First-principles data

Q: What does rev-vdW-DF2 give for c-[CCHCHCHCHCH]* + O* → c-[CCCHCHCHCH]* + OH* on Mo(321) (remark: this method missed its lab check)?
A: The ETS − EIS, with the reactants adsorbed separately as the initial state is 1.16 eV.

Q: What does LAK on r²SCAN geometries give for an O atom (bonded to 1 In and 4 Zn; 2.91 Å from the defect) at an O vacancy holding two H (charge +2; as one H on metal and a hydroxyl; the missing O was bonded to 1 In and 3 Zn; nearest metals Zn at 2.0 Å, Zn at 2.3 Å, Zn at 2.4 Å, In at 2.4 Å and Zn at 3.2 Å) in a-InZnO (In:Zn = 1:3) (remark: such values missed their lab check; a learned potential made the glass)?
A: The C_Q(¹⁷O) is 1.54 MHz.

Task: estimate the DFT (LDA) result for Mg-doped polar orthorhombic ZrO2 (Pca2₁) with Mg on 3.12% of cation sites and charge-compensating vacancies on 1.56% of O sites (in-plane lattice fixed to the polar phase's (111) plane at 0% biaxial strain, most stable orientation of this phase, one Zr31MgO63 special quasirandom structure) (remark: not checked against measurements).
Answer: shortest pseudocubic lattice parameter 5.020 angstrom, intermediate pseudocubic lattice constant 5.038 angstrom and largest pseudocubic lattice parameter 5.205 angstrom

Task: estimate the scalar-relativistic LDA result for an isolated pair of neutral O and Pb atoms (lowest electronic state found, head-on collision, by centre-of-mass energy) (remark: not checked against measurements; lacks spin-orbit coupling, which matters here).
Answer: distance of closest approach at 1 eV 1.450 angstrom, distance of closest approach at 3 eV 1.414 angstrom, distance of closest approach at 10 eV 1.321 angstrom, distance of closest approach at 30 eV 1.172 angstrom and distance of closest approach at 100 eV 0.943 angstrom